DFT results

LAK on r2SCAN geometries run on amorphous-phase InGaZnO4, O atom (bonded to 3 In and 1 Zn; 3.20 Å from the defect) at an O vacancy with one H 4.2 Å away (charge -1; as H on metal; the missing O was bonded to 2 In, 1 Ga and 1 Zn; the metals nearest to the vacant site are In at 1.6 Å, In at 2.0 Å, Zn at 2.2 Å, Ga at 3.3 Å and Ga at 3.4 Å) (remark: such values missed their lab check; a learned potential made the glass; metals trap two of the electrons, and in HSE06 such forms are almost never as stable as charge +1) finished: C_Q (e²qQ/h) of ¹⁷O = 1.28 MHz
DFT-r2SCAN run on amorphous In-Ga-Zn oxide (In:Ga:Zn = 2:1:3), O atom (bonded to 3 In and 1 Zn at 2.01 to 2.25 Å), defect-free, quenched sample 4 (remark: such values missed their lab check; a learned potential made the glass) finished: C_Q (e²qQ/h) of ¹⁷O = -3.02 MHz, quadrupole asymmetry parameter η = 0.36
transition-state theory with Eckart tunneling on PW6B95-D3(BJ)//ωB97X-D3(BJ) run on the gas-phase abstraction Pt(CH3)3Cp + O → Pt(CH2)(CH3)2Cp + OH (remark: not checked against measurements) finished: log10 k at 100 °C (high-pressure limit, k in cm³ molecule⁻¹ s⁻¹) = -11.1, log10 k at 200 °C (high-pressure limit, k in cm³ molecule⁻¹ s⁻¹) = -11.3, log10 k at 300 °C (high-pressure limit, k in cm³ molecule⁻¹ s⁻¹) = -11.4, log10 k at 400 °C (high-pressure limit, k in cm³ molecule⁻¹ s⁻¹) = -11.5
DFT-r2SCAN run on substitutional Mo–V_Al pair diffusion along the Σ3 (112)[1-10] symmetric tilt grain boundary in CsCl-type IrAl (remark: not checked against measurements; a path might leave an antisite behind; not relaxed in its magnetic state) finished: migration energy along [11-1] = 3.83 eV, excess migration barrier over bulk for the easiest direction = -0.95 eV, migration barrier in the easiest direction minus the bulk's, plus the segregation energy = -1.52 eV